Simulation summary

At the r2SCAN meta-GGA level, orthorhombic BaSi2 (Pnma) (remark: doubtful) shows a one-third of the trace of the high-frequency dielectric tensor of 10.29 and a directionally averaged long-wavelength refractive index of 3.209.
At the DFT (PBEsol) level, SrNiSeO6 (P312) shows a lowest zone-center optical phonon frequency (negative if imaginary) of 125.4 cm^-1.
At the r2SCAN meta-GGA level, Ta₂W₃N₅ (P6̄m2) shows a calculated band gap of 0.00 eV.
At the r2SCAN meta-GGA level, Cu₃PTe₄ (P4̄3m) shows a ΔEf of -0.02 eV atom⁻¹.
At the DFT (PBEsol) level, Hf2PtPd (Cmmm) (on the lattice of Ti2PtPd) shows a near-Fermi-level density of states (DOS, window half-width ≈ 0.2 eV) of 0.674 states/eV per atom and a mean magnitude of the group velocity on the Fermi surface of 6.190 10⁵ m/s.
According to PET-MAD-S 1.6 (machine-learned potential), Cs₂NaAlBr₃F₃ (Fmm2) has a maximum zone-centre phonon frequency ω_max of the modelled cell of 774.2 cm^-1.
According to r2SCAN meta-GGA, ZnAlSbS (R3m) has a mean atomic volume of 24.7 Å³ per atom.
At the r2SCAN meta-GGA level, K₆B₂Sb₃As (P1) shows a static relative permittivity of 9.5.